First-principles data

mercuric sulfide [P6₃mc, No. 186] (+2.25% biaxial strain in the (0001) plane, other dimensions held) was studied in WC, where its total energy per atom referenced to zero strain equals 10.59 meV per atom and its mean in-plane stress σ_∥ (positive = tensile) equals 2.763 GPa.

Within DFT (PBEsol), GaAl₄N₅ [Imm2, No. 44] is found to have an atomic volume of 10.7 A^3/atom.

Ba2ZrTiO6 [Fm-3m] (+1.5% biaxial strain in the (001) plane) was studied in DFT-LDA, where its atomic volume equals 13.5 A^3/atom.

PtAu₂NiSi₄ [Pm, No. 6] was studied in MACE-MPA-0 (machine-learned potential), where its B_0 equals 94 GPa.

RuCo₅ [Amm2, No. 38] (-3% biaxial strain in the (100) plane) was studied in DFT (PBE), where its magnetic moment per atom equals 1.11 μ_B/atom.

Within DFT (PBEsol), SiO2 [Pccn] (-0.8% biaxial strain in the (100) plane) is found to have a total energy per atom referenced to zero strain of 1.124 meV per atom and a mean in-plane stress σ_∥ (positive = tensile) of -1.536 GPa.

Within Stillinger-Weber (force field), Hg₃Se₂Te [P3m1, No. 156] is found to have a lowest zone-centre optic mode frequency (negative when imaginary) of 20.11 cm-1.

PbZnS2 [R-3m] was studied in PET-OMat-S (machine-learned potential), where its lowest zone-centre optic mode frequency (negative when imaginary) equals -69.49 cm-1.

manganese(II) titanate-II (at 2.5 GPa) was studied in DFT (PBEsol), where its magnetic moment per atom equals 1.00 μ_B/atom.

L12 Pt₃Ga was studied in DFT (PBEsol), where its electronic DOS in a window of about ±0.2 eV centered on the Fermi energy equals 0.623 states/eV per atom and its average v_F equals 3.554 10⁵ m/s.

ZnNi3O4 [R-3m] (+2% biaxial strain in the (0001) plane) was studied in vdW-DF, where its largest local spin magnetic moment μ_spin equals 1.343 Bohr magnetons.

Cs₂SiCl₂F₄ [I4/mmm, No. 139] (-1% biaxial strain in the (110) plane) was studied in PET-MAD-S 1.6 (machine-learned potential), where its atomic volume equals 22.5 A^3/atom.